| crystal | case | method | remark | ⁷¹Ga quadrupole coupling constant (C_Q) [MHz] | EFG asymmetry parameter η |
|---|---|---|---|---|---|
| a-InGaZnO$_4$ (cooling rate 3 K/ps) | Ga atom (neighbours O at 1.84, 1.85, 1.88 and 1.89 Å; nearest metal Zn at 2.98 Å; 3.36 Å from the defect) at interstitial H (charge +1; as a hydroxyl; nearest metals Zn at 2.3 Å, In at 2.7 Å, In at 2.7 Å, In at 2.8 Å and Zn at 3.0 Å) | HSE06 on r2SCAN geometries | such values missed their lab check; a learned potential made the glass | -19.8 | 0.47 |